First-principles data

Task: estimate the PET-OMAD-S (machine-learned potential) result for ordered In0.4Ga0.4Al0.2N (space group C222, No. 21).
Answer: bulk modulus B 161 GPa

Task: estimate the GFN1-xTB (tight binding) result for ordered AlP0.75As0.25 (space group Amm2, No. 38).
Answer: bulk modulus B 70 GPa

Task: estimate the PET-OMat-S (machine-learned potential) result for CoPtPdNi (space group Pm).
Answer: bulk modulus B 166 GPa

Task: estimate the MACE-MPA-0 (machine-learned potential) result for MgSr4Li (space group I422, No. 97).
Answer: bulk modulus B 15 GPa

Q: What does PET-OMAD-S (machine-learned potential) give for HfNbCN (space group P3m1)?
A: The bulk modulus B is 252 GPa.

Task: estimate the MACE-MPA-0 (machine-learned potential) result for ZrCaO2Se (space group P4/mmm, No. 123).
Answer: bulk modulus B 98 GPa

Q: What does PET-MAD-S 1.6 (machine-learned potential) give for Sn (space group Cmmm, No. 65) (remark: doubtful)?
A: The bulk modulus B is 44 GPa.
Experiment gives Sn (tetragonal, I41/amd) a bulk modulus of 58 GPa (298 K).

Q: What does PBE give for Ba2ZrPbO6 (space group P4/mmm)?
A: The bulk modulus B is 127 GPa.